Simulation summary

Compound & Space group & Case & Functional & Result \\
\hline
Sc$_4$SiN$_3$ & P6$_3$/mmc & - & DFT (r2SCAN) & V/N 13 Å^3/atom \\
Bi2SiO5 & Cmc21 & - & r2SCAN, of the electrons alone, at long wavelengths & double refraction 0.143; RI 2.146 \\
HgBeSe$_2$ & I$\bar{4}$2d & - & G₀W₀@r2SCAN & minimum vertical gap from one-shot GW before the excitonic correction 2.13 eV \\
CsLaZnTe3 & Cmcm & - & Boltzmann equation in r2SCAN & fractional contribution of intermode tunnelling to κ$_{ph}$ at room temperature from the phonon Boltzmann equation in r2SCAN 12.55 %; κ$_{ph}$ anisotropy ratio (max/min, 300 K, r2SCAN-BTE) 4.13; r2SCAN BTE phonon thermal conductivity κ$_{ph}$ in the direction of poorest heat conduction at room temperature 0.28 W/(m K); average relative linewidth ⟨Γ/ω⟩ at room temperature from the r2SCAN phonon Boltzmann equation 3.84 %; Tr(κ$_L$)/3 at room temperature from DFT (r2SCAN) and the Boltzmann transport equation 0.69 W/(m K); isotropically averaged lattice contribution to the thermal conductivity for a crystallite size of 20 nm at room temperature (DFT, r2SCAN) 0.473 W/(m K) \\
Bi$_4$CdSe$_7$ & P$\bar{3}$m1 & - & r2SCAN+rVV10 & K$_0$ 37 GPa \\
CaHg$_2$Se$_2$S & Cmc2$_1$ & - & r2SCAN+rVV10 & computed electronic band gap 1.1 eV \\
YScSe$_3$ & Pnma & temperature: 600, bands: hse06, carriers: electrons, doping: 19 & strained cells' levels (r2SCAN, without spin-orbit coupling) & electron DP constant 1.4 eV \\
InGaAsP & R3m & - & DFT (r2SCAN) & V/N 24 Å^3/atom \\